Computed values

## Hg1 Th2 [I4/mcm]
r²SCAN results
net magnetization: 0.00 Bohr magnetons per atom